{"compound": "InGa2N2As", "space_group": "Imm2", "system": "-0.75% biaxial strain in the (001) plane", "method": "MACE-MPA-0 (machine-learned potential)", "remark": "doubtful: it relaxed to a cell whose proportions differ from the given one's by over 8%", "energy relative to the unstrained cell [meV/atom]": 0.456, "mean in-plane stress, positive in tension [GPa]": -0.598}
{"compound": "strontium peroxide (SrO₂)", "space_group": "Immm", "system": "+1% axial strain in the [100] direction", "method": "DFT (LDA)", "energy relative to the unstrained cell [meV/atom]": 0.421, "uniaxial stress, positive in tension [GPa]": 0.938}
{"compound": "TlAuBr₄", "space_group": "C2/m", "system": "biaxial ε_∥ = -0.75%, (010) plane", "method": "r²SCAN+rVV10", "energy relative to the unstrained cell [meV/atom]": 0.404, "mean in-plane stress, positive in tension [GPa]": -0.269}
{"compound": "Cu₂NaKSe₂", "space_group": "P3̄m1", "system": "biaxially strained by -3% in the (0001) plane, cell otherwise fixed", "method": "DFT (LDA)", "energy relative to the unstrained cell [meV/atom]": 24.33, "mean in-plane stress, positive in tension [GPa]": -6.828}